1. gaseous YCl3(PH3)⁻, doublet, anion of: trichloro(phosphine)yttrium: ωB97X-D3(BJ) stockholder (Hirshfeld) charge on Y 0.22 e, lowest Cl Hirshfeld atomic charge -0.41 e, maximum Hirshfeld partial charge among the Cl atoms -0.39 e, phosphine ligand charge (Hirshfeld) -0.03 e, spin population (Hirshfeld) of the yttrium atom 0.69, per-atom Cl Hirshfeld spin population 0.02
2. gaseous YH(vinyl)2, name: hydridodivinylyttrium: ωB97X-D3(BJ) stockholder (Hirshfeld) charge on Y 0.76 e, charge from Hirshfeld population analysis on the lone H bound to the central Y -0.27 e, Hirshfeld charge on each vinyl ligand -0.24 e
3. gaseous YF3⁻, doublet, anion of: yttrium trifluoride: ωB97X-D3(BJ) stockholder (Hirshfeld) charge on Y 0.25 e, per-atom F Hirshfeld charge -0.42 e, spin population (Hirshfeld) of the yttrium atom 0.97, per-atom F Hirshfeld spin population 0.01
4. gaseous Y(SH)3⁺, doublet, cation of: tris(sulfanyl)yttrium: ωB97X-D3(BJ) stockholder (Hirshfeld) charge on Y 0.99 e, least positive Hirshfeld charge on one sulfanyl ligand -0.12 e, most positive Hirshfeld charge on one sulfanyl ligand 0.07 e, spin population (Hirshfeld) of the yttrium atom 0.01, lowest Hirshfeld spin population on one sulfanyl ligand 0.00, highest Hirshfeld spin population on one sulfanyl ligand 0.51
5. gaseous YCl3(CO), name: carbonyltrichloroyttrium: ωB97X-D3(BJ) stockholder (Hirshfeld) charge on Y 0.70 e, per-atom Cl Hirshfeld charge -0.30 e, Hirshfeld fragment charge of CO 0.20 e
6. gaseous Y(MeCp)3, name: tris(methylcyclopentadienyl)yttrium: ωB97X-D3(BJ) stockholder (Hirshfeld) charge on Y 0.54 e, Hirshfeld charge on each methylcyclopentadienyl ligand -0.18 e
7. gaseous YCl2(OMe)⁻, doublet, anion of: dichloro(methoxo)yttrium: ωB97X-D3(BJ) stockholder (Hirshfeld) charge on Y 0.20 e, per-atom Cl Hirshfeld charge -0.41 e, total Hirshfeld charge of the OCH₃ ligand -0.38 e, spin population (Hirshfeld) of the yttrium atom 0.94, per-atom Cl Hirshfeld spin population 0.02, Hirshfeld spin population of the methoxide ligand 0.02
8. gaseous YCl3(CO)⁻, doublet, anion of: carbonyltrichloroyttrium: ωB97X-D3(BJ) stockholder (Hirshfeld) charge on Y 0.49 e, lowest Cl Hirshfeld atomic charge -0.39 e, maximum Hirshfeld partial charge among the Cl atoms -0.37 e, Hirshfeld fragment charge of CO -0.34 e, spin population (Hirshfeld) of the yttrium atom 0.27, min. Hirshfeld spin on one Cl atom 0.01